Simulation summary

When tetragonal CsRb₂SiF₇ (P4/mbm) is calculated with r²SCAN, the calculated least direct gap is 6.62 eV.
We ran HSE06+D3 on Zr2Se3S (Pm) and found that its calculated least direct gap is 0.99 eV, its density is 5.37 g/cm³ and its energy above competing phases is 2 meV/atom.
When Ga2AlSb3 (Imm2) is calculated with HSE, the calculated least direct gap is 1.21 eV.
We ran HSE on MgHg2ZnS4 (I-42m) and found that its calculated least direct gap is 1.82 eV.